Calculated properties

1. LaRh4Ge2 in P42/mnm, (001) surface, 9.7 Å film: HSE06 mean density of states in a window of roughly ±0.2 eV centred on EF 0.649 states/eV per atom
2. tetragonal FrLiWO4 in I-4, no. 82, Li-site Cd, 1/4 substitution: BEEF-vdW cell spin magnetic moment 1.001 μB, max. atomic spin moment ms 0.289 μB